Calculated properties

KTmSe2 (R-3m) by r2SCAN+rVV10 → electron density-of-states effective mass 1.3 m_e, CB effective density of states at 300 K 3.9e+19 cm⁻³, energy difference between the first and second conduction bands 2.39 eV, effective mass of holes 0.67 m_e, DOS effective mass m*_DOS (holes) 1.3 m_e, valence band effective density of states Nv at 300 K 3.9e+19 cm⁻³